DFT results

formula, symmetry, system, method, remark, result, measured
Bi2Sb2Se3Te3, "Pm, #6", -, PBE+rVV10L, doubtful: it includes the strain energy of another functional's geometry, heat of formation -0.24 eV per atom, -
Al4PBi2Sb, P3m1, -, PBE, -, cell length a 4.331 Å; c lattice constant 14.31 Å; ρ_calc 4.848 g/cm3; ⟨d_NN⟩ 2.610 Å; separation of the closest pair of atoms 2.402 Å, -
Sn2Ge2SSe3, "Pm, #6", "two-dimensional (2D) nanosheet, 1-layer slab", rev-vdW-DF2, -, ⟨d_NN⟩ 2.592 Å; vertical height h between the lowest and highest atoms 8.304 Å; cell length a 4.021 Å; length of lattice vector b 4.370 Å, -
Co2ZrSi2, "I4/mmm, #139", -, WC, doubtful: it includes the strain energy of another functional's geometry, heat of formation -0.86 eV per atom, -
InGa3Se4, "P3m1, #156", "neutral In self-interstitial, supercell of 32 atoms", PBE+D3(BJ), -, largest displacement of a host atom 0.440 Å, -
Fe2RhCo, "Fm-3m, #225", -, PBEsol, -, heat of formation 0.02 eV per atom, -
NaBi, P4/mmm, "(101) surface, 16.9 Å film", PBE, -, ⟨d_NN⟩ 3.329 Å; separation of the film's two opposite outermost atomic planes 14.21 Å; separation of the closest pair of atoms 3.199 Å, -
Pt2Mo-type MoNi2, -, -, PBEsol, -, "near-Fermi-level density of states (DOS, window half-width ≈ 0.2 eV) 0.706 states/eV per atom; Fermi-surface average of v_F 3.875 10⁵ m/s", -
MoVS2Se2, "P3m1, #156", -, LDA, -, "near-Fermi-level density of states (DOS, window half-width ≈ 0.4 eV) 0.332 states/eV per atom; spin polarisation in the vicinity of the Fermi level -15.21 %; largest local spin magnetic moment μ_spin 0.803 Bohr magnetons", -
2H-molybdenum ditelluride, -, "two-dimensional (2D) nanosheet, 2 ML", rVV10, -, ionization energy 4.94 eV, "MoTe2 (P63/mmc): ionisation energy 4.9 eV ((0001) face, photoemission)"
HfWO4 (010), "Cmmm, #65", 7.0 Å thick film, r2SCAN, -, "near-Fermi-level density of states (DOS, window half-width ≈ 0.2 eV) 0.496 states/eV per atom", -
WMo3S8, P-6m2, "Se substituting for S (site 1 of 4), 1 in 24", PBE0, -, calculated width of the largest electronic gap close to E_F 1.845 eV; calculated HOMO-LUMO gap 1.845 eV, -
Cd2SSe (11-20), "R-3m, #166", 4.0 Å thick film, PBE, -, ⟨d_NN⟩ 2.531 Å; separation of the film's two opposite outermost atomic planes 2.521 Å; separation of the closest pair of atoms 2.504 Å, -
TaMoSe4, "Pmmn, #59", "two-dimensional (2D) nanosheet, 2 ML", LDA, -, work function Φ 5.74 eV, -
rhombohedral antimony selenide, "R-3m, #166", "neutral H interstitial defect, supercell of 35 atoms", PBE+D3(BJ), -, largest displacement of a host atom 0.146 Å, -
NaSc3HgSb3As, R3m, -, PBE, -, heat of formation -0.36 eV per atom, -